DFT results

1. reaction SiN(C(CH3)(NCH3))(CH3)* → Me-amd* + Si* on Si-terminated IrSi(011) (axes b < a < c), Me-amd: N,N'-dimethylacetamidinate: harmonic transition-state theory on RPBE//rev-vdW-DF2 log10(kf/s⁻¹) at 200 °C 0.5, log10(kf/s⁻¹) at 300 °C 2.7, log10(kf/s⁻¹) at 400 °C 4.2, log10 of the reverse reaction rate per site in s⁻¹ at unit coverages and 300 °C 6.1
2. amorphous indium zinc oxide with an atomic In:Zn ratio of 1:2, Zn atom (neighbours O at 1.88, 1.90 and 1.97 Å; H at 1.66 Å; nearest metal Zn at 2.77 Å; 1.66 Å from the defect) at interstitial H (charge 0; as H on metal; nearest metals Zn at 1.7 Å, In at 2.2 Å, Zn at 2.3 Å, Zn at 2.7 Å and In at 3.2 Å): r2SCAN (remark: a learned potential made the glass; the structure isn't a minimum in HSE06; this form is never the stable one in HSE06) s contribution to the local spin moment in the PAW sphere -0.011 electrons, α minus β p-electron population in the atom's PAW sphere 0.024 electrons, d spin density integrated over the atom's PAW sphere 0.071 electrons
3. wurtzite GaN with 6.25% Ca on the cation sublattice compensated by V_N on 2.08% of N sites, stress-free, one quasi-random Ga45Ca3N47 cell: r2SCAN (remark: not checked against measurements) ε11^S (static, ⊥ c) 10.15, static dielectric tensor component ε33 at fixed strain 11.37
4. gaseous CF3CHO, 10 Pa in 100 Pa of N2: unimolecular rate theory on ωB97M(2)//PBE0-D3(BJ) (remark: the same calculation in ωB97M-V missed its lab check on main-group rates; faster routes may be missing) log10(k_max / s⁻¹) for total one-step unimolecular decomposition at 100 °C, with k_max an upper bound -29.9, log10(k_max / s⁻¹) for total one-step unimolecular decomposition at 200 °C, with k_max an upper bound -20.1, log10(k_max / s⁻¹) for total one-step unimolecular decomposition at 300 °C, with k_max an upper bound -13.8, log10(k_max / s⁻¹) for total one-step unimolecular decomposition at 400 °C, with k_max an upper bound -9.5, lower bound on decomposition temperature T_dec, defined by a total one-step unimolecular rate of 0.01 s⁻¹ 715 °C